DFT results

r2SCAN meta-GGA run on cubic Zr3Al2O (zirconium aluminum oxide) [P4132], (110) facet, top layer 2 Zr, then 2 Al finished: perpendicular relaxation of the outermost zirconium atoms away from the slab's central plane = -0.12 angstrom
r2SCAN meta-GGA run on monoclinic sodium yttrium oxide (110) surface [C2/c], top layer Na, then O finished: perpendicular relaxation of the outermost sodium atoms away from the slab's central plane = -0.16 angstrom
r2SCAN+U run on FeSO4 [Pnma], (100) surface, ending in half a plane of Fe over 3 O finished: perpendicular relaxation of the outermost iron atoms away from the slab's central plane = -1.00 angstrom
r2SCAN meta-GGA run on Ca6NbO8 [Fm-3m], (111) surface, ending in half a plane of Ca over O finished: perpendicular relaxation of the outermost calcium atoms away from the slab's central plane = -0.12 angstrom